At the HSE06 level, HfSnGe2O8 [#65] shows a computed smallest direct gap of 3.737 eV.
According to optB88-vdW, Ni incorporated on the Mn sublattice (Ni_Mn) (next to 8 Al and 4 Mn) in Mn5Al8 [#160] (on 1 of 10 sublattice sites) has a density of states within about 0.4 eV of the Fermi level of 0.655 states/eV per atom, a net spin moment of the cell of 0.022 μB and a largest spin moment on one atom of 0.011 μB.
According to r²SCAN+SOC, the (100) face of Ta2Nb4CN5 [#12] (5.6 Å thick layer) has a work function of 3.4 eV.
At the vdW-DF2 level, Zn incorporated on the C sublattice (Zn_C) (2-fold site) in Mg2C3 [#58] (on 1 of 24 sublattice sites) (remark: doubtful: the moment doesn't fit the electron count, so bands are partly filled on this k-mesh) shows a net spin moment of the cell of 1.784 μB and a largest spin moment on one atom of 0.300 μB.
According to PBEsol, Mg2CuAl [#99] has an elastic Debye temperature of 367.9 K.
According to r²SCAN, S incorporated on the P sublattice (S_P) (site 1 of 2) in Mg2Si2P3As [#5] (x_S = 6.67%) has a lattice constant a of 11.83 Å, a lattice constant b of 5.727 Å, a lattice constant c of 5.788 Å, a mean distance from the doped site to its 4 nearest neighbours of 2.459 Å and a change in volume per atom of -0.139 %.
At the PBEsol level, C incorporated on the N sublattice (C_N) in CaLa2SnN [#10] (on 1 of 6 sublattice sites) shows a substitution energy of 2.9 eV.
At the HSE06+D3 level, a nanosheet of Sb6S4Te5 [#12] (1 layer thick) shows a computed smallest direct gap of 1.200 eV.
According to PBEsol+D3, the (11-20) face of GaAl2As3 [#156] (8.0 Å thick layer) (remark: doubtful: it includes the strain energy of another functional's geometry) has a surface energy of 1.0 J/m2.
At the HSE06 level, Ba8GaFe3Se4 [#8] shows a computed band gap of 0.0 eV.
At the r²SCAN+D3(BJ) level, a nanosheet of Zr2Se3Te [#12] (2-layer slab) shows a cleavage energy of 0.4 J/m2.
At the LDA level, the (100) face of Cs2NiH4 [#139] (15.2 Å thick layer) shows an ionization energy of 3.3 eV.
According to PET-OMat-S (machine-learned potential), the (101) face of Co5Si [#123] (9.9 Å thick layer) has a surface energy of 2.3 J/m2.
According to r²SCAN, Sr2NH [P-3m1] has a shear modulus (Hill average) of 23.99 GPa, a Young's modulus (Hill average) of 60.04 GPa, an elastic constant C11 of 98.60 GPa, an elastic constant C12 of 36.28 GPa, an elastic constant C13 of 3.07 GPa and an elastic constant C33 of 86.86 GPa.
According to r²SCAN, a neutral C monovacancy (V_C) (site 1 of 2) in Ge2Si3C3 [#38] (32-atom simulation cell) has a density of states within about 0.4 eV of the Fermi level of 0.091 states/eV per atom.
According to r²SCAN+rVV10, Bi2Fe4SO8 [#6] (dopants far apart) (remark: not the ground state; doubtful: it includes the strain energy of another functional's geometry) has an interaction energy of the pair (negative for attraction) of 0.036 eV.